At the HSE06 level, an yttrium atom occupying a hafnium lattice site (Y_Hf) in Hf₃VC₄ (Pm3̄m, #221) (on 1 of 12 sublattice sites) shows a density of states within about 0.4 eV of the Fermi energy of 0.226 states/eV per atom.

According to PBEsol, Zr₆Cu₂PN (C2/m, #12) has a density of states within about 0.4 eV of the Fermi energy of 0.717 states/eV per atom, a G_Hill of 57.79 GPa, a Hill-averaged Young's modulus of 151.9 GPa, a largest normal-mode wavenumber at the simulation cell's Brillouin-zone center of 526.8 cm^-1, an alloy formation enthalpy from the Cmcm parent compounds Zr₃CuN and Zr₃CuP of 12.38 meV/atom and a VRH Poisson's ratio of 0.314.

According to WC, Ta₃NbSe₃S₃ (Pm, #6) has a density of states within about 0.4 eV of the Fermi energy of 0.434 states/eV per atom.

According to PBEsol, a phosphorus atom occupying an indium lattice site (P_In) in Bi2Te3-type diindium tritelluride (R3̄m, #166) (on 1 of 14 sublattice sites) has a density of states within about 0.4 eV of the Fermi energy of 0.234 states/eV per atom.

At the LDA level, Mg₃Y₃Au₂Al (P31m, #157) shows a density of states within about 0.4 eV of the Fermi energy of 0.630 states/eV per atom.

At the r2SCAN level, PtNi₂Cu₃Al₆ (Fmm2, #42) shows a density of states within about 0.4 eV of the Fermi energy of 0.232 states/eV per atom.

According to PBEsol, a silicon atom occupying an arsenic lattice site (Si_As) (site 1 of 2) in dicobalt arsenide (P6̄2m, #189) (on 1 of 9 sublattice sites) has a density of states within about 0.4 eV of the Fermi energy of 1.053 states/eV per atom, a spin polarization around the Fermi energy of -57.91 %, a total magnetic moment per cell of 10.83 Bohr magnetons and a largest single-site spin moment (m_max) of 0.910 Bohr magnetons.

According to HSE06, a neutral yttrium vacancy (V_Y) in LaYRu₄ (F4̄3m, #216) (24-atom simulation cell) has a density of states within about 0.4 eV of the Fermi energy of 0.873 states/eV per atom.

At the mBEEF level, Zr substituting for Ca (12-fold site) in Ca3Pd9B2Sn (P-3m1) (1 in 6) shows a density of states within about 0.4 eV of the Fermi energy of 0.331 states/eV per atom.

At the vdW-DF level, a neutral ruthenium antisite on the tantalum site (Ru_Ta) in TaRuP (Pnma, #62) (24-atom simulation cell) shows a density of states within about 0.4 eV of the Fermi energy of 0.403 states/eV per atom.

At the PBEsol level, neutral interstitial scandium (Scᵢ) in Sc₈InS₄ (I4/m, #87) (26-atom simulation cell) shows a density of states within about 0.4 eV of the Fermi energy of 0.792 states/eV per atom.

At the rMS-RPBEl level, an arsenic atom occupying a nitrogen lattice site (As_N) (site 3 of 7) in Ga₆Al₂N₇P (P3m1, #156) (x_As = 14.3%) shows a density of states within about 0.4 eV of the Fermi energy of 0.076 states/eV per atom.

According to LDA, rocksalt tantalum monocarbide (Fm3̄m, #225) has a density of states within about 0.4 eV of the Fermi energy of 0.318 states/eV per atom.

At the r2SCAN+rVV10 level, a neutral Pd vacancy in ScPdGa5 (P4/mmm) (28-atom cell) shows a density of states within about 0.4 eV of the Fermi energy of 0.314 states/eV per atom.

At the vdW-DF2 level, a neutral barium vacancy (V_Ba) (13-fold site) in Ba₄Ni (Fdd2, #43) (30-atom simulation cell) shows a density of states within about 0.4 eV of the Fermi energy of 1.047 states/eV per atom.

At the EV93 level, a neutral palladium antisite on the niobium site (Pd_Nb) in NbCr₂Pd₉ (P4/mmm, #123) (48-atom simulation cell) shows a density of states within about 0.4 eV of the Fermi energy of 1.033 states/eV per atom, a spin polarization around the Fermi energy of 40.80 %, a total magnetic moment per cell of 24.21 Bohr magnetons and a largest single-site spin moment (m_max) of 3.203 Bohr magnetons.

At the MS-B86bl level, a scandium atom occupying a zirconium lattice site (Sc_Zr) in Zr₂VFe₃ (R3̄m, #166) (on 1 of 8 sublattice sites) (remark: doubtful) shows a density of states within about 0.4 eV of the Fermi energy of 0.881 states/eV per atom, a spin polarization around the Fermi energy of 0.73 %, a total magnetic moment per cell of 12.29 Bohr magnetons and a largest single-site spin moment (m_max) of 1.962 Bohr magnetons.

According to PBEsol, a zirconium atom occupying a chromium lattice site (Zr_Cr) in C15 TiCr₂ (on 1 of 16 sublattice sites) has a density of states within about 0.4 eV of the Fermi energy of 0.784 states/eV per atom.

At the BEEF-vdW level, a neutral nickel vacancy (V_Ni) (site 3 of 3) in Ca₄Ni₃Bi₈ (P4̄m2, #115) (30-atom simulation cell) shows a density of states within about 0.4 eV of the Fermi energy of 0.623 states/eV per atom.

According to LDA, LaMn2BSi2 (P4/mmm) has a density of states within about 0.4 eV of the Fermi energy of 0.641 states/eV per atom, a spin polarization around the Fermi energy of -18.41 % and a largest single-site spin moment (m_max) of 1.205 Bohr magnetons.

According to HSE06, a neutral magnesium antisite on the lanthanum site (Mg_La) in CaMg₆La (P6̄m2, #187) (48-atom simulation cell) has a density of states within about 0.4 eV of the Fermi energy of 0.563 states/eV per atom.

According to r2SCAN+SOC, a nickel atom occupying a gold lattice site (Ni_Au) in Au₂Ag₇ (P3̄1m, #162) (x_Ni = 16.7%) (remark: doubtful) has a density of states within about 0.4 eV of the Fermi energy of 0.286 states/eV per atom.

According to PBEsol, an iron atom occupying a ruthenium lattice site (Fe_Ru) in MgRu₂Ge₂ (P4/mbm, #127) (on 1 of 12 sublattice sites) has a density of states within about 0.4 eV of the Fermi energy of 0.401 states/eV per atom.

At the r2SCAN level, a neutral tantalum antisite on the iron site (Ta_Fe) in HfTaFe₄ (F4̄3m, #216) (24-atom simulation cell) shows a density of states within about 0.4 eV of the Fermi energy of 0.716 states/eV per atom, a spin polarization around the Fermi energy of 8.15 %, a total magnetic moment per cell of 27.05 Bohr magnetons and a largest single-site spin moment (m_max) of 2.364 Bohr magnetons.

According to PBEsol+SOC, MgCoAs (Pnma, #62) has a density of states within about 0.4 eV of the Fermi energy of 0.611 states/eV per atom.

At the optB86b-vdW level, SnSi3C (C2/m) shows a density of states within about 0.4 eV of the Fermi energy of 0.304 states/eV per atom.

According to mTASK, Sr₂Pt₃Sn (R3̄m, #166) has a density of states within about 0.4 eV of the Fermi energy of 0.388 states/eV per atom.

At the r2SCAN level, Zn substituting for Cu (site 2 of 5) in SrZrCu10 (Pmmm) (1 in 20) shows a density of states within about 0.4 eV of the Fermi energy of 0.520 states/eV per atom.

According to r2SCAN+SOC, a neutral S vacancy in Sc4As3S (Cmmm) (32-atom cell) has a density of states within about 0.4 eV of the Fermi energy of 0.282 states/eV per atom.

At the HSE12s level, LaGa₃Al (I4mm, #107) shows a density of states within about 0.4 eV of the Fermi energy of 0.331 states/eV per atom.

According to HSE06, a neutral arsenic antisite on the nitrogen site (As_N) in Ca₂La₄As₃N₂ (I4/mmm, #139) (33-atom simulation cell) has a density of states within about 0.4 eV of the Fermi energy of 0.197 states/eV per atom.

According to PBEsol, Ti4Rh3 (R-3) has a density of states within about 0.4 eV of the Fermi energy of 1.058 states/eV per atom.